Calculated properties

At the MS2 level, a nanosheet of Ti2ZrHfSe8 shows an E_vac − E_VBM of 5.52 eV.
At the MS2 level, a nanosheet of Ga4TeSeS2 (ε = +1.5% along the shortest lattice translation, zero transverse strain) (remark: doubtful) shows an E_vac − E_VBM of 5.84 eV.
According to LDA, a sheet of As4S3Te3 (-1.5% biaxial strain in its plane) (remark: doubtful) has an E_vac − E_VBM of 5.66 eV.
At the vdW-DF-cx level, a sheet of SnInBiTe4 (remark: doubtful) shows an E_vac − E_VBM of 5.24 eV.
According to WC, a nanosheet of MoSeTe (remark: doubtful) has an E_vac − E_VBM of 4.81 eV.
According to r2SCAN, a nanosheet of ordered GeS0.5Se1.5 (remark: doubtful) has an E_vac − E_VBM of 6.07 eV.
At the LDA level, a nanosheet of CdBr2 (uniaxial ΔL/L0 = +1% along the in-plane direction orthogonal to a shortest lattice vector) shows an E_vac − E_VBM of 7.43 eV.
According to vdW-DF-C09, a nanosheet of InSe (uniaxial strain εxx = -0.8%, x ∥ shortest lattice vector) has an E_vac − E_VBM of 5.89 eV.